Ta2NbB2(001) surface (P4/mbm), sites: 1 by RPA, on RPBE's structures → fluorine adsorption energy in the random phase approximation -2.31 eV
DyCu4Ag(111) surface (F-43m), sites: 1 by RPA, on RPBE's structures → fluorine adsorption energy in the random phase approximation -1.91 eV
RuSn(110) surface (Pm-3m), sites: 1 by RPA, on RPBE's structures → fluorine adsorption energy in the random phase approximation 0.28 eV